Task: estimate the r2SCAN+rVV10 result for amorphous 24.2Al2O3-40.3GeO2-25.5ZrO2-10.1La2O3 (mol%) (remark: a learned potential made the glass).
Answer: density 4.608 g/cm³, Young's modulus 104 GPa, mean coordination of the cations 5.29, mean bond length 2.035 Å and formation energy -2.92 eV/atom

Q: What does r2SCAN with HSE06's shift give for amorphous Zr0.86Hf0.14O1.405N0.396 (remark: a learned potential made the glass)?
A: The theoretical Tauc gap is 3.48 eV and the refractive index at 633 nm is 2.429.

Task: estimate the DFT-r2SCAN result for amorphous Si51La36Al13 oxide (remark: a learned potential made the glass).
Answer: static dielectric constant 11.3

Task: estimate the DFT-r2SCAN result for amorphous Hf44Sc32Zr24 oxynitride with 11% N (remark: a learned potential made the glass).
Answer: static dielectric constant 23.7

Task: estimate the DFT-r2SCAN result for amorphous 60.8SnO2-17Ga2O3-22.2MgO (mol%) (remark: a learned potential made the glass).
Answer: static dielectric constant 13.1

Task: estimate the r2SCAN+rVV10 result for amorphous Si64H36 (mass density 1.989 g cm⁻³) (remark: a learned potential made the glass).
Answer: Young's modulus 66.4 GPa, mean coordination 3.99, mean bond length 2.339 Å, formation energy 0.202 eV/atom and pressure 2.1 GPa

Q: What does r2SCAN with HSE06's shift give for amorphous 83SiO2-17TiO2 (mol%) (remark: a learned potential made the glass)?
A: The theoretical Tauc gap is 5.10 eV and the refractive index at 633 nm is 1.571.

Q: What does r2SCAN with HSE06's shift give for amorphous Sb33Te35Se32 (remark: a learned potential made the glass)?
A: The refractive index at 1550 nm is 4.393.